DFT results

| Compound | Case | Theory | Remark | Out-of-plane polar cation-anion offset in cation plane 1 [Å] | Out-of-plane polar cation-anion offset in cation plane 2 [Å] | Out-of-plane polar cation-anion offset in cation plane 3 [Å] | Out-of-plane polar cation-anion offset in cation plane 4 [Å] | Out-of-plane polar cation-anion offset in cation plane 5 [Å] | Out-of-plane polar cation-anion offset in cation plane 6 [Å] |
|---|---|---|---|---|---|---|---|---|---|
| wurtzite Al$_{0.67}$Sc$_{0.33}$N(0001) thin-film capacitor with its top and bottom Pt(111) electrodes shorted together | 8 cation planes thick, ordered alloy with zigzag chains of the rarer cation, fcc Pt strained to fit the film, abrupt single-domain model, polarized from bottom to top, with one N vacancy in the layer of cation plane 6 from the bottom, one per 55 Å², neutral cell, planes counted from the interface that the polarization points away from | r2SCAN+rVV10 | not checked against measurements | 0.41 | 0.47 | 0.47 | 0.47 | 0.46 | 0.53 |